With PBEsol ΔSCF on r²SCAN geometries, we obtain for the Te vacancy adjacent to the Te vacancy in cubic cadmium telluride (charge 0, atom: Cd with 1 Cd at 2.75 Å and 2 Te at 2.99 Å, part of the defect) (remark: such values missed their lab check, which had only other elements) a ΔBE(Cd 3d) vs. defect-free bulk of -0.12 eV.